Relaxed structures from a DFT study of Zr on Al's site in Al8SbAs7 (F-43m)

They can include metastable forms and reference structures, such as a clean host or a free molecule. Learned potentials proposed many of the starting structures, and made any amorphous part.

A periodic cell (Al31As28Sb4Zr, net moment 1 μB), relaxed in DD-RSH-CAM with forces of up to 0.10 eV/Å left:
64
Lattice="0 11.485 0 -11.485 0 0 0 0 11.485" pbc="T T T"
As -5.742 0.017 0.01
As -2.866 2.865 0.009
As -11.462 5.737 0.013
As -8.637 8.626 0.029
Al -4.308 1.438 1.428
Al -1.429 4.31 1.427
Al -10.055 7.175 1.431
Al -7.17 10.054 1.431
Al -9.984 1.498 1.492
Al -7.232 4.248 1.485
Al -4.242 7.24 1.492
Al -1.495 9.989 1.489
As -8.629 5.744 2.844
As -11.456 8.626 2.846
As -2.864 0.022 2.851
As -5.735 2.865 2.857
As -0.006 2.871 2.863
As -2.865 5.737 2.864
As -5.745 8.614 2.866
As -8.607 11.48 2.865
Al -7.232 1.491 4.244
Al -9.989 4.243 4.237
Al -1.454 7.243 4.203
Al -4.234 10.008 4.214
Al -1.43 1.433 4.304
Al -4.304 4.29 4.287
Al -7.207 7.168 4.273
Al -10.048 10.056 4.303
As -11.464 0.02 5.726
As -8.631 2.851 5.734
As -2.869 2.869 5.73
Sb -11.48 5.741 5.734
As -5.838 5.656 5.657
As -8.616 8.615 5.726
As -2.76 8.696 5.663
Sb -5.735 11.473 5.738
Al -10.056 1.433 7.167
Al -4.244 1.492 7.234
Al -1.461 4.209 7.235
Al -7.21 4.271 7.162
Al -9.988 7.238 7.235
Zr -4.333 7.196 7.181
Al -7.283 10.024 7.237
Al -1.388 10.088 7.166
As -8.633 0.036 8.616
As -11.455 2.855 8.617
As -5.745 2.873 8.604
As -8.614 5.733 8.609
As -11.482 8.62 8.611
As -2.864 11.478 8.607
As -2.765 5.685 8.675
As -5.848 8.71 8.716
Al -1.495 1.498 9.985
Al -4.236 4.227 9.994
Al -7.289 7.24 10.031
Al -9.987 9.993 9.987
Al -7.169 1.437 10.05
Al -10.046 4.308 10.053
Al -1.392 7.172 10.081
Al -4.304 10.082 10.079
Sb -11.483 0.004 11.481
As -8.607 2.872 11.473
Sb -5.733 5.747 11.471
As -2.867 8.613 11.47

A periodic cell (Al31As28Sb4Zr, charge -3, net moment 4 μB), relaxed in DD-RSH-CAM:
64
Lattice="0 11.485 0 -11.485 0 0 0 0 11.485" pbc="T T T"
As -5.742 0.024 0.012
As -2.857 2.852 0.02
As -11.46 5.742 0.012
As -8.632 8.627 0.02
Al -4.307 1.438 1.433
Al -1.434 4.307 1.441
Al -10.046 7.177 1.433
Al -7.177 10.05 1.441
Al -9.99 1.494 1.495
Al -7.235 4.248 1.496
Al -4.247 7.237 1.498
Al -1.504 9.98 1.506
As -2.863 0.042 2.841
As -5.735 2.857 2.848
As -8.627 5.748 2.848
As -11.441 8.621 2.841
As -0.003 2.872 2.866
As -2.872 5.73 2.862
As -5.754 8.611 2.862
As -8.611 11.48 2.866
Al -7.234 1.49 4.243
Al -9.994 4.25 4.243
Al -1.472 7.253 4.186
Al -4.231 10.012 4.186
Al -1.437 1.437 4.31
Al -4.345 4.299 4.298
Al -7.184 7.139 4.298
Al -10.047 10.046 4.31
As -2.737 8.747 5.6
As -11.46 0.024 5.734
As -8.617 2.866 5.736
As -2.873 2.877 5.731
As -5.793 5.691 5.683
Sb -0.018 5.746 5.732
As -8.606 8.611 5.731
Sb -5.738 11.466 5.732
Al -10.044 1.44 7.169
Al -4.249 1.488 7.238
Al -7.176 4.308 7.157
Al -9.996 7.235 7.238
Zr -4.248 7.236 7.185
Al -1.412 10.072 7.16
Al -1.481 4.219 7.264
Al -7.265 10.003 7.264
As -8.63 0.034 8.613
As -11.45 2.854 8.613
As -5.749 2.874 8.6
As -8.61 5.735 8.6
As -0.012 8.614 8.607
As -2.87 11.472 8.607
As -2.792 5.65 8.707
As -5.834 8.692 8.707
Al -7.171 1.435 10.044
Al -1.5 1.49 9.976
Al -4.237 4.212 10.003
Al -10.049 4.312 10.044
Al -7.272 7.247 10.003
Al -9.993 9.984 9.976
Al -1.421 7.151 10.068
Al -4.332 10.063 10.068
As -8.609 2.875 11.469
Sb -5.74 5.744 11.467
As -2.868 8.616 11.472
Sb -0.004 11.48 11.48

A periodic cell (Al31As28Sb4Zr, charge -2, net moment 3 μB), relaxed in DD-RSH-CAM:
64
Lattice="0 11.485 0 -11.485 0 0 0 0 11.485" pbc="T T T"
As -5.74 0.018 0.015
As -2.856 2.853 0.02
As -11.466 5.743 0.015
As -8.631 8.628 0.02
Al -4.303 1.443 1.429
Al -1.441 4.305 1.44
Al -10.041 7.181 1.429
Al -7.179 10.043 1.44
Al -9.987 1.497 1.498
Al -7.238 4.246 1.487
Al -4.242 7.242 1.499
Al -1.504 9.979 1.501
As -2.861 0.045 2.841
As -5.734 2.86 2.845
As -8.624 5.75 2.845
As -11.439 8.623 2.841
As -0.004 2.875 2.869
As -2.873 5.731 2.868
As -5.753 8.611 2.868
As -8.609 11.48 2.869
Al -7.234 1.496 4.241
Al -9.988 4.25 4.241
Al -1.469 7.261 4.188
Al -4.223 10.015 4.188
Al -1.439 1.443 4.31
Al -4.332 4.286 4.299
Al -7.198 7.152 4.299
Al -10.041 10.045 4.31
As -2.742 8.742 5.606
As -11.46 0.024 5.735
As -8.625 2.859 5.732
As -2.871 2.875 5.736
As -5.812 5.672 5.676
Sb -0.013 5.747 5.736
As -8.609 8.613 5.736
Sb -5.737 11.471 5.736
Al -10.043 1.441 7.17
Al -4.243 1.494 7.241
Al -7.198 4.285 7.157
Al -9.99 7.241 7.241
Zr -4.262 7.222 7.171
Al -1.416 10.068 7.156
Al -1.478 4.216 7.262
Al -7.268 10.006 7.262
As -8.63 0.036 8.614
As -11.448 2.854 8.613
As -5.75 2.873 8.605
As -8.611 5.734 8.605
As -0.012 8.615 8.609
As -2.869 11.472 8.609
As -2.789 5.654 8.698
As -5.83 8.695 8.698
Al -7.176 1.439 10.047
Al -1.502 1.496 9.974
Al -4.224 4.206 10.005
Al -10.045 4.307 10.047
Al -7.277 7.26 10.005
Al -9.987 9.982 9.974
Al -1.427 7.158 10.065
Al -4.326 10.057 10.065
As -8.612 2.871 11.473
Sb -5.736 5.747 11.466
As -2.869 8.615 11.474
Sb -0.001 11.482 11.479

A periodic cell (Al31As28Sb4Zr, charge +1), relaxed in HSE06:
64
Lattice="0 11.485 0 -11.485 0 0 0 0 11.485" pbc="T T T"
As -5.752 0.008 0.009
Sb 0 0.006 0.004
As -8.62 2.871 -0.001
As -2.873 2.863 0.022
As -11.479 5.739 0.017
Sb -5.746 5.742 0.007
As -8.623 8.619 0.011
As -2.871 8.617 0.011
Al -4.312 1.427 1.432
Al -1.437 4.309 1.438
Al -10.056 7.178 1.432
Al -7.185 10.058 1.433
Al -9.999 1.497 1.5
Al -7.247 4.248 1.494
Al -4.258 7.238 1.497
Al -1.493 10.004 1.497
As -2.867 0.021 2.865
As -5.75 2.855 2.857
As -0.011 2.877 2.876
As -8.634 5.744 2.865
As -2.873 5.746 2.868
As -11.468 8.629 2.857
As -5.752 8.623 2.868
As -8.618 11.484 2.872
Al -1.462 7.234 4.212
Al -4.263 10.027 4.217
Al -1.435 1.436 4.312
Al -7.247 1.493 4.254
Al -10.007 4.252 4.257
Al -4.292 4.267 4.265
Al -7.221 7.201 4.271
Al -10.06 10.064 4.31
As -11.48 0.015 5.738
Sb -5.742 0.007 5.738
As -8.633 2.865 5.747
As -2.88 2.864 5.741
As -5.821 5.667 5.65
Sb -0.008 5.754 5.744
As -8.634 8.613 5.735
As -2.826 8.667 5.702
Al -10.056 1.428 7.174
Al -4.259 1.492 7.241
Al -1.453 4.204 7.217
Al -7.218 4.275 7.19
Zr -4.343 7.145 7.206
Al -10.004 7.237 7.24
Al -7.28 10.03 7.205
Al -1.402 10.091 7.187
As -8.626 0.014 8.623
As -2.866 0.007 8.612
As -11.466 2.854 8.627
As -5.757 2.87 8.618
As -8.628 5.735 8.614
As -0.007 8.625 8.616
As -2.783 5.674 8.694
As -5.807 8.706 8.686
Al -1.496 1.495 10.005
Al -4.27 4.212 10.032
Al -7.274 7.216 10.023
Al -9.997 9.997 10.002
Al -7.185 1.432 10.062
Al -10.058 4.308 10.065
Al -1.394 7.204 10.1
Al -4.278 10.096 10.095

A periodic cell (Al31As28Sb4Zr, charge +1), relaxed in DD-RSH-CAM:
64
Lattice="0 11.485 0 -11.485 0 0 0 0 11.485" pbc="T T T"
As -5.752 0.008 0.008
Sb 0 0.006 0.004
As -8.62 2.871 -0.001
As -2.873 2.864 0.022
As -11.479 5.739 0.017
Sb -5.746 5.742 0.007
As -8.623 8.619 0.011
As -2.871 8.617 0.011
Al -4.312 1.426 1.432
Al -1.437 4.309 1.439
Al -10.055 7.178 1.432
Al -7.185 10.058 1.433
Al -9.999 1.497 1.501
Al -7.247 4.248 1.495
Al -4.258 7.238 1.498
Al -1.493 10.003 1.498
As -2.867 0.021 2.865
As -5.75 2.854 2.857
As -0.011 2.877 2.876
As -8.634 5.744 2.865
As -2.873 5.746 2.868
As -11.467 8.629 2.857
As -5.752 8.623 2.868
As -8.618 11.484 2.872
Al -1.463 7.235 4.211
Al -4.262 10.026 4.216
Al -1.435 1.436 4.312
Al -7.248 1.493 4.254
Al -10.007 4.252 4.257
Al -4.292 4.266 4.264
Al -7.221 7.201 4.271
Al -10.06 10.064 4.311
As -5.822 5.666 5.649
As -11.48 0.016 5.738
Sb -5.741 0.007 5.738
As -8.633 2.865 5.747
As -2.881 2.864 5.741
Sb -0.009 5.754 5.744
As -8.634 8.613 5.735
As -2.826 8.666 5.703
Al -10.056 1.427 7.173
Al -4.258 1.493 7.241
Al -1.454 4.203 7.217
Al -7.218 4.276 7.19
Zr -4.344 7.144 7.207
Al -10.004 7.237 7.241
Al -7.28 10.029 7.205
Al -1.402 10.091 7.187
As -8.626 0.014 8.623
As -2.865 0.007 8.612
As -11.465 2.854 8.627
As -5.757 2.87 8.618
As -8.628 5.734 8.613
As -0.007 8.625 8.616
As -2.782 5.674 8.694
As -5.807 8.707 8.686
Al -1.497 1.496 10.005
Al -4.27 4.211 10.031
Al -7.274 7.216 10.022
Al -9.997 9.997 10.002
Al -7.185 1.432 10.063
Al -10.058 4.308 10.065
Al -1.393 7.204 10.1
Al -4.278 10.096 10.095
